Calculated properties

[HSE06] orthorhombic Cu2Zn5BeAl2Se4S6 in C222, no. 21, wavelength: 561: refractive index n at 561 nm from the HSE06 band structure = 2.43, optical birefringence at a wavelength of 561 nm based on the HSE06 electronic structure = 0.016